Simulation summary

| compound | case | method | remark | initial-state In 1s binding-energy shift (relative to its element's mean in the defect-free film) [eV] | initial-state In 1s binding-energy shift (relative to the same atom without the defect) [eV] |
|---|---|---|---|---|---|
| InGaZnO₄ with an amorphous structure | In atom (bonded to 5 O; 3.21 Å from the defect) at interstitial H (charge -1; as a hydroxyl; nearest metals Ga at 2.5 Å, Ga at 2.7 Å, In at 2.7 Å, Zn at 2.7 Å and Ga at 2.8 Å) | r²SCAN | not checked against measurements; a learned potential made the glass; it may ionize in a larger cell; metals trap two of the electrons, and in HSE06 such forms are almost never as stable as charge +1; includes a lasting rearrangement of the glass; without the cell's charged background, about 0.2 eV higher per unit of positive charge; with the core hole its sign may differ | 0.08 | -0.18 |